First-principles data

rhombohedral rubidium hexafluorotantalate(V) (RbTaF₆) in R-3 by HSE → calculated smallest direct gap 8.70 eV, volumetric mass density 4.40 g/cm^3
TiSiS in P4/nmm by r²SCAN → energy above the lowest-energy combination of other phases 40 meV atom⁻¹
Mg2CrO4 in Fd-3m by GGA-PBE → magnetic moment per atom 0.0 μB/atom
monoclinic Ni₅O₁₀V₂ in C2/m by r2SCAN+rVV10 → maximum magnetic moment on an individual atom 1.58 μ_B, saturation magnetic polarisation J_s 0.00 T, energy gain of the FM state over the most stable alternative spin configuration -9 meV per magnetic atom
monoclinic CaO₄V₂ in P2₁/m by r²SCAN → volumetric mass density 4.16 g/cm^3, energy above the lowest-energy combination of other phases -47 meV atom⁻¹, cohesive energy 6.12 eV per atom
monoclinic AuBi₂Rb₅ in C2/m by r²SCAN → volume 46 Å3/atom
triclinic NbO₁₀OsP₂ in P-1 by r²SCAN → volume 12 Å3/atom
Li3Fe(PO4)2 in C2/m by r2SCAN+U → maximum magnetic moment on an individual atom 4.05 μ_B, saturation magnetic polarisation J_s 0.00 T, energy gain of the FM state over the most stable alternative spin configuration -10 meV per magnetic atom